{"compound": "a-In–Ga–Zn–O with cation ratio In:Ga:Zn = 2:1:2", "system": "Ga atom (bonded to 4 O; 3.70 Å from the defect) at interstitial H (charge -1; as H on metal; nearest metals Ga at 1.7 Å, In at 1.9 Å, In at 3.0 Å, Ga at 3.0 Å and In at 3.2 Å)", "method": "r²SCAN", "remark": "such values missed their lab check; a learned potential made the glass; usually not the lowest form at this charge", "quadrupole coupling C_Q of ⁷¹Ga [MHz]": 20.8, "field-gradient asymmetry η": 0.41}
{"compound": "a-In–Ga–Zn–O with cation ratio In:Ga:Zn = 4:1:1", "system": "Ga atom (bonded to 4 O at 1.79 to 1.92 Å), sample 2, generated by quenching, no defect introduced", "method": "r²SCAN", "remark": "such values missed their lab check; a learned potential made the glass", "quadrupole coupling C_Q of ⁷¹Ga [MHz]": 18.6, "field-gradient asymmetry η": 0.59}